At the HSE06 hybrid DFT level, Ag7F5 [P-1] shows a total magnetic moment per atom of 0.00 μ_B/atom.
At the r2SCAN meta-GGA level, NaPH2 [P4_2/mnm] shows a total magnetic moment per atom of 0.00 μ_B/atom.
According to r2SCAN+rVV10, Cs4HgBi2 [P2_1/m] has a total magnetic moment per atom of 0.00 μ_B/atom.
At the r2SCAN+rVV10 level, Tl2Pt3S4 [Fmmm] shows a total magnetic moment per atom of 0.00 μ_B/atom.
According to r2SCAN+U, Tl3NiF5 [P4/mmm] has a total magnetic moment per atom of 0.00 μ_B/atom.
At the r2SCAN meta-GGA level, Li3(CO3)F [P63mc] shows a total magnetic moment per atom of 0.00 μ_B/atom.
At the DFT (PBE) level, Fe5B2P [I4/mcm] shows a total magnetic moment per atom of 1.06 μ_B/atom. In the lab, it shows a saturation moment per atom of 1.08 μB (tetragonal, extrapolated to 0 K).
At the r2SCAN meta-GGA level, Rh2IrPt [P-6m2] shows a total magnetic moment per atom of 0.00 μ_B/atom.